Computed values

At the r2SCAN level, Hf2TiCrN4 in I-4m2 shows a DOS within ~0.2 eV of E$_F$ of 0.374 states/eV per atom, a spin polarization around the Fermi energy of 21.31 % and a largest atomic spin magnetic moment of 2.795 Bohr magnetons.
According to HISS, Co1 Ni2 Pd1 in I-4m2 (remark: doubtful: the cells may be in different spin or electronic states, so their differences needn't come from the stated change) has a DOS within ~0.2 eV of E$_F$ of 0.307 states/eV per atom, a spin polarization around the Fermi energy of -41.78 % and a largest atomic spin magnetic moment of 2.404 Bohr magnetons.
At the MS-PBEl level, Au1 Hf2 Ni2 (100) in P4/mbm (thickness t = 6.9 Å) shows a DOS within ~0.2 eV of E$_F$ of 0.644 states/eV per atom.
According to HISS, the (010) surface of Au8CuGe2 in C2/m (16.0 Å film) has a DOS within ~0.2 eV of E$_F$ of 0.239 states/eV per atom.
According to r²SCAN+D3(BJ), Cu1 La1 Zr1 (001) in Cmcm (thickness t = 4.9 Å) has a DOS within ~0.2 eV of E$_F$ of 1.462 states/eV per atom.
At the PBEsol level, Ag1 Ni1 Pt4 in P4/mmm shows a DOS within ~0.2 eV of E$_F$ of 1.179 states/eV per atom, a spin polarization around the Fermi energy of -10.05 %, a Hill shear modulus of 77.51 GPa, a Young's modulus (Voigt–Reuss–Hill average) of 209.7 GPa, a C$_{11}$ of 397.2 GPa and a C$_{12}$ of 143.9 GPa.
At the PBEsol level, Co2 Pt1 W1 (100) in I-4m2 (thickness t = 7.3 Å) shows a DOS within ~0.2 eV of E$_F$ of 1.198 states/eV per atom, a spin polarization around the Fermi energy of -30.88 % and a largest atomic spin magnetic moment of 1.165 Bohr magnetons.
At the r²SCAN+rVV10 level, Fe5 Ir1 (110) in P4/mmm (thickness t = 7.9 Å) shows a DOS within ~0.2 eV of E$_F$ of 0.711 states/eV per atom, a spin polarization around the Fermi energy of -54.88 % and a largest atomic spin magnetic moment of 3.206 Bohr magnetons.